formula; system; theory; remark; transition-state energy (relative to the free gas and the empty glass) [eV]; activation barrier (from the molecule's lowest state beside the bond) [eV]
amorphous SiO2 of low density; reaction Si-O + HCl → Si-Cl + H-O of one molecule with one Si-O bond, at one 1.62 Å bond picked as typical, with the attacked Si bonded to 4 O, and the leaving O to 2 Si at an angle of 123° to the bond; r²SCAN+rVV10; "barely checked against measurements; the glass is a bond-switching model; probably about 0.2 eV too low, to judge by coupled cluster on molecules"; 1.82; 2.16